We ran HSE06 on S hopping along Si¹⁺-O-Si⁴⁺ at a Si(110)/SiO2 interface, model A (across 28: Si-O-Si 150°) and found that its migration barrier is 1.87 eV.
When Si hopping along Si¹⁺-O-Si⁴⁺ at a Si(110)/SiO2 interface, model A (across 8: Si-O-Si 135°) at -0.1% strain is calculated with r2SCAN (VASP, relaxed, arrangements: 3, test path: True), the migration barrier is 1.90 eV.
We ran HSE06 (CP2K, on relaxed structures, arrangements: 3, test path: True) on a single phosphorus diffusion step along Si⁰–Si³⁺–O in (110) Si–SiO₂ interface structure C (entry 40 with Si–Si = 2.34 Å and Si–O–Si = 140°) and found that its migration barrier is 1.50 eV.
We ran r2SCAN (VASP, on a learned potential's structure, mesh: 2) on the Ge hop via Si2+–O–Si3+ (Si(110)/SiO₂ interface, model D, crossing 12, θ(Si–O–Si) = 134°) and found that its migration barrier is 0.66 eV.
When O hopping along O-Si⁴⁺-O in large amorphous SiO2, model E (around 130: Si-O-Si 131° and 149°) at -2.2% strain is calculated with r2SCAN (VASP, on a learned potential's structure), the migration barrier is 2.62 eV.
We ran r2SCAN (VASP, relaxed, force limit: 0.03) on C making the Si(0)-Si(+3)-O diffusion jump at the (110)-oriented Si/SiO₂ boundary subjected to -3.5% strain (structural model A, entry no. 62: 2.34 Å Si-Si bond, 150° Si-O-Si angle) and found that its migration barrier is 3.80 eV.
When Na hopping along O-Si⁴⁺-O at a Si(001)/SiO2 interface, model B (around 15: Si-O-Si 143° and 135°) at -1.5% strain with charge +1 is calculated with r2SCAN (VASP, relaxed, arrangements: 3, test path: True), the migration barrier is 0.0500 eV.
When the Si²⁺–O–Si⁴⁺ diffusion path of As across bridge #5 (130° angle at O) at the Si(111)–SiO₂ interface (model A) with +0.5% applied strain is calculated with r2SCAN (CP2K, relaxed, arrangements: 3, force limit: 0.03, spin orbit: False, test path: True), the migration barrier is 0.95 eV.